First-principles data

compound	symmetry	case	theory	remark	result
gittinsite (CaZrSi₂O₇)	-	Al at the Si position, substituted fraction x = 1/6	r²SCAN	-	net spin moment of the cell 1 μB; largest spin moment on one atom 0.587 μB
SnSb2Te4	R-3m	Mn substituting for Sb, 1 in 8	r²SCAN	doubtful: the moment doesn't fit the electron count, so bands are partly filled on this k-mesh	net spin moment of the cell 4.667 μB; largest spin moment on one atom 4.514 μB
rhombohedral NiB₂VO₆	R3̄	Au at the Ni position, substituted fraction x = 1/4	HSE06	not the ground state	net spin moment of the cell 9 μB; largest spin moment on one atom 1.768 μB
rhombohedral LiLa₂FeO₆	R3̄	Sc at the La position, substituted fraction x = 1/8	PBEsol	not the ground state	net spin moment of the cell 12 μB; largest spin moment on one atom 2.214 μB
trigonal MnFePdNi	P3m1	Pt at the Ni position, dopant: Pt, 11.1%	r²SCAN	doubtful	net spin moment of the cell 65.87 μB
In3Ga5P2Sb6	Pmm2	neutral P vacancy (next to 4 Ga), 32-atom cell	r²SCAN	doubtful	net spin moment of the cell 0.499 μB; largest spin moment on one atom 0.046 μB
monoclinic TlCr₅S₈	C2/m	neutral missing Cr atom (site 3 of 3), 28-site supercell	r²SCAN+rVV10	not the ground state	net spin moment of the cell 24 μB; largest spin moment on one atom 2.839 μB
trigonal HfZr₂TiS₈	P3m1	vanadium at the Ti position, substituted fraction x = 1/4	LDA	-	net spin moment of the cell 1 μB; largest spin moment on one atom 0.998 μB
epsilon-indium(II) selenide	-	Co at the In position (site 2 of 2), substituted fraction x = 1/16	r²SCAN+rVV10	-	net spin moment of the cell 2 μB; largest spin moment on one atom 2.158 μB
trigonal Cd₂ZnSeTe₂	P3m1	Sb at the Te position (site 3 of 4), substituted fraction x = 1/16	TM	doubtful: the moment doesn't fit the electron count, so bands are partly filled on this k-mesh	net spin moment of the cell 0.562 μB; largest spin moment on one atom 0.112 μB
monoclinic Mg₂Cd₂Se₃Te	C2	Cu at the Cd position, dopant: Cu, 12.5%	TASK	-	net spin moment of the cell 1 μB; largest spin moment on one atom 0.385 μB
rhombohedral Rb₂MnHgCl₆	R3̄	neutral missing Cl atom, 30-site supercell	TASK	not the ground state	net spin moment of the cell 13.99 μB; largest spin moment on one atom 4.573 μB
rhombohedral ThFeH₆	R3̄m	Lu at the Th position, substituted fraction x = 1/4	PBEsol	-	net spin moment of the cell 0.999 μB; largest spin moment on one atom 0.369 μB
monoclinic LaAl₃O₆	C2/c	Hf at the La position, substituted fraction x = 1/4	PBEsol+SOC	doubtful: the moment doesn't fit the electron count, so bands are partly filled on this k-mesh	net spin moment of the cell 0.873 μB; largest spin moment on one atom 0.499 μB; largest orbital moment on one atom, in size 0.117 μB
TiMnRhSn	F-43m	neutral Rh-on-Mn antisite, 32-atom cell	CAM-B3LYP	doubtful	net spin moment of the cell 2 μB; largest spin moment on one atom 0.909 μB
monoclinic MoGe₅N₈	Pm	middle pair	MS0	doubtful: the moment doesn't fit the electron count, so bands are partly filled on this k-mesh	net spin moment of the cell 3.778 μB; largest spin moment on one atom 2.089 μB
LiInSi₂O₆ clinopyroxene	-	Sn at the In position, substituted fraction x = 1/4	PBEsol	-	net spin moment of the cell 0.926 μB; largest spin moment on one atom 0.198 μB
rhombohedral SrIn₂SnO₆	R3	neutral In-on-Sn antisite, 40-site supercell	TM	-	net spin moment of the cell 1 μB; largest spin moment on one atom 0.156 μB
triclinic iron(III) chloride	P1	Zn at the Fe position (site 1 of 2), substituted fraction x = 1/8	r²SCAN+D3(BJ)	-	net spin moment of the cell 4 μB; largest spin moment on one atom 3.837 μB
Ba3NiO4	R-3c	Rb substituting for Ba, 1 in 12	PBEsol	-	net spin moment of the cell 9 μB; largest spin moment on one atom 1.354 μB
triclinic Ba₂LaRuO₆	P1̄	Lu at the Ba position, dopant: Lu, 12.5%	r²SCAN	not the ground state; doubtful	net spin moment of the cell 11 μB
orthorhombic CoNi₅	Amm2	Al at the Ni position (site 5 of 5), substituted fraction x = 1/30	r²SCAN	doubtful	net spin moment of the cell 31.13 μB
tetragonal SrCaO₂	P4/mmm	F at the O position (next to 2 Ca and 4 Sr), substituted fraction x = 1/16	LMBJ	doubtful: the moment doesn't fit the electron count, so bands are partly filled on this k-mesh	net spin moment of the cell 0.778 μB; largest spin moment on one atom 0.044 μB
α-strontium metatantalate	-	Re at the Ta position, substituted fraction x = 1/8	r²SCAN+D3(BJ)-ATM	-	net spin moment of the cell 2 μB